PBEsol on r2SCAN geometries gives Ta_W substitutional defect in amorphous W4N (sample mean, one value per site) (remark: not checked against measurements; a learned potential made the glass; only 1 site gave a value; sites were chosen for an easy hop of the host's atom) an activation energy offset from tungsten self-diffusion by vacancy hopping (migration energy difference minus vacancy binding energy) of -0.76 eV.

PBEsol on r2SCAN geometries predicts that Mo_W substitutional defect in amorphous Ni55W45 (sample mean, one value per site) (remark: the same calculation in r2SCAN missed its lab check; a learned potential made the glass; only 1 site gave a value; sites were chosen for an easy hop of the host's atom) has an activation energy offset from tungsten self-diffusion by vacancy hopping (migration energy difference minus vacancy binding energy) of -0.03 eV.